Calculated properties

formula & system & functional & remark & dopant-induced VB edge shift (host-core reference) [eV] & Bloch character retained by the valence band edge [%] & projection of the VBM state onto Ge [%] & ΔE$_{CBM}$ (doped minus undoped, host cores aligned) [eV] & spectral weight retained by the conduction band edge [%] & Ge character of the CBM [%] \\
\hline
GaAs (space group F-43m) doped with 3.4×10²⁰ cm⁻³ Ge occupying 1.56% of the As sublattice & neutral dopants on a regular lattice, r2SCAN cell of the dopant-free crystal, SOC off & DFT-r2SCAN & not checked against measurements & 0.077 & 93 & 4.5 & 0.037 & 98 & 0.4 \\